In2Zn3Ba2 (space group C2/m, #12), gallium at the zinc position (Ga_Zn) (4-fold site), 1 of 12 replaced
functional: r2SCAN meta-GGA
ΔE_sub: -0.5 eV

C54-titanium disilicide, indium at the titanium position (In_Ti), 1 of 12 replaced
functional: GGA-PBEsol
ΔE_sub: 4.4 eV

rhombohedral perovskite AlBiO3, tantalum at the bismuth position (Ta_Bi), 1 of 8 replaced
functional: r2SCAN meta-GGA
remark: doubtful: two programs disagree under PBEsol
ΔE_sub: 0.1 eV

MnZnY2O6 (space group C2/m, #12), antimony at the manganese position (Sb_Mn), 1 of 4 replaced
functional: r²SCAN+rVV10
ΔE_sub: 2.7 eV

MoW4S10 (space group R3m, #160), phosphorus at the sulfur position (P_S) (site 5 of 10), 1 of 30 replaced
functional: r²SCAN+D3(BJ)-ATM
ΔE_sub: 1.9 eV

AgPS (space group Pnma, #62), tellurium at the sulfur position (Te_S), 1 of 8 replaced
functional: r2SCAN meta-GGA
ΔE_sub: 0.9 eV

Zr3Hf4CN6 (space group Cm, #8), fluorine at the nitrogen position (F_N) (site 6 of 6), 1 of 18 replaced
functional: HSE06 hybrid DFT
remark: doubtful: it includes the strain energy of another functional's geometry
ΔE_sub: 0.7 eV

Cu2MgO3 (space group Pmmn, #59), fluorine at the oxygen position (F_O) (4-fold site), 1 of 24 replaced
functional: HSE06 hybrid DFT
remark: doubtful: the cell isn't fully relaxed
ΔE_sub: -1.1 eV